{"formula": "amorphous Si28B6P4O75 (BPSG, 3 B : 2 P : 14 Si)", "case": "reaction Si-O + HBr → Si-Br + H-O of one molecule with one Si-O bond, at one 1.62 Å bond picked as typical, with the attacked Si bonded to 4 O, and the leaving O to 2 Si at an angle of 142° to the bond", "xc": "PBE0-D3(BJ) on r²SCAN+rVV10 geometries", "remark": "not checked against measurements; the glass is a bond-switching model", "relative energy ΔE of the reactant complex (free gas + empty glass = 0) [eV]": -0.53}
{"formula": "Si30C10O55H30 supercell representing OSG (SiCOH) with 1 terminal methyl per 3 Si", "case": "reaction Si-O + CH3OH → Si-OCH3 + H-O of one molecule with one Si-O bond, at one 1.63 Å bond picked for a low transition state, with the attacked Si bonded to 4 O, and the leaving O to 2 Si at an angle of 126° to the bond", "xc": "rev-vdW-DF2 on r²SCAN+rVV10 geometries", "remark": "not checked against measurements; the glass is a bond-switching model", "relative energy ΔE of the reactant complex (free gas + empty glass = 0) [eV]": -0.58}
{"formula": "amorphous SiOCN with 11 at.% H (Si40O40N18C10H14 model)", "case": "reaction Si-O + HCl → Si-Cl + H-O of one molecule with one Si-O bond, at one 1.63 Å bond picked for a low transition state and for a low product, with the attacked Si bonded to 4 O, and the leaving O to 2 Si at an angle of 144° to the bond", "xc": "PBE0-D3(BJ) on r²SCAN+rVV10 geometries", "remark": "not checked against measurements; the glass is a bond-switching model", "relative energy ΔE of the reactant complex (free gas + empty glass = 0) [eV]": -0.55}
{"formula": "amorphous-phase ZrO2", "case": "reaction Zr-O + HBr → Zr-Br + H-O of one molecule with one Zr-O bond, at one 2.18 Å bond picked as typical, with the attacked Zr bonded to 7 O, and the leaving O to 3 Zr at angles of 102° and 103° to the bond", "xc": "r²SCAN on r²SCAN+rVV10 geometries", "remark": "not checked against measurements; a learned potential made the glass; other bonds change too; the search is unsure in glasses with a metal", "relative energy ΔE of the reactant complex (free gas + empty glass = 0) [eV]": 4.54}
{"formula": "amorphous hydrogenated silicon-rich nitride (SiN:H) with 13 atomic percent hydrogen (simulation cell Si52N56H16)", "case": "reaction Si-N + HBr → Si-Br + H-N of one molecule with one Si-N bond, at one 1.78 Å bond picked for a low transition state, with the attacked Si bonded to 3 N and 1 Si, and the leaving N to 3 Si at angles of 103° and 113° to the bond", "xc": "r²SCAN+rVV10", "remark": "not checked against measurements; the glass is a bond-switching model", "relative energy ΔE of the reactant complex (free gas + empty glass = 0) [eV]": -0.36}
{"formula": "amorphous-phase GeSe2", "case": "reaction Ge-Se + NH3 → Ge-NH2 + H-Se of one molecule with one Ge-Se bond, at one 2.37 Å bond picked for a low transition state, with the attacked Ge bonded to 4 Se, and the leaving Se to 2 Ge at an angle of 101° to the bond", "xc": "PBE0-D3(BJ) on r²SCAN+rVV10 geometries", "remark": "not checked against measurements; a learned potential made the glass", "relative energy ΔE of the reactant complex (free gas + empty glass = 0) [eV]": -0.43}
{"formula": "amorphous-phase GeSe", "case": "reaction Ge-Ge + H2S → Ge-SH + H-Ge of one molecule with one Ge-Ge bond, at one 2.5 Å bond picked for a low product and as typical, with the attacked Ge bonded to 3 Se and 1 Ge, and the leaving Ge to 4 Ge at angles of 82°, 107° and 112° to the bond", "xc": "PBE0-D3(BJ) on r²SCAN+rVV10 geometries", "remark": "not checked against measurements; a learned potential made the glass", "relative energy ΔE of the reactant complex (free gas + empty glass = 0) [eV]": 0.81}
{"formula": "amorphous-phase GeS2", "case": "reaction S-S + CH3OH → S-OCH3 + H-S of one molecule with one S-S bond, at one 2.06 Å bond picked for a low transition state, with the attacked S bonded to 1 S and 1 Ge, and the leaving S to 1 S and 1 Ge at an angle of 93° to the bond", "xc": "r²SCAN+rVV10", "remark": "not checked against measurements; a learned potential made the glass", "relative energy ΔE of the reactant complex (free gas + empty glass = 0) [eV]": -0.23}
{"formula": "p-OSG (SiCOH) with 2 CH3 per 3 Si (cell composition Si27C18O45H54)", "case": "reaction Si-CH3 + HBr → Si-Br + CH4 of one molecule with one Si-CH3 bond, at one 1.84 Å bond picked for a low product, with the attacked Si bonded to 3 O and 1 C, and the leaving C to 3 H and 1 Si at angles of 110°, 111° and 111° to the bond", "xc": "r²SCAN on r²SCAN+rVV10 geometries", "remark": "not checked against measurements; the glass is a bond-switching model", "relative energy ΔE of the reactant complex (free gas + empty glass = 0) [eV]": -0.06}
{"formula": "low-density amorphous SiO2 network", "case": "reaction Si-O + NH3 → Si-NH2 + H-O of one molecule with one Si-O bond, at one 1.63 Å bond picked as typical, with the attacked Si bonded to 4 O, and the leaving O to 2 Si at an angle of 127° to the bond", "xc": "r²SCAN on r²SCAN+rVV10 geometries", "remark": "not checked against measurements; the glass is a bond-switching model; other bonds change too", "relative energy ΔE of the reactant complex (free gas + empty glass = 0) [eV]": -0.33}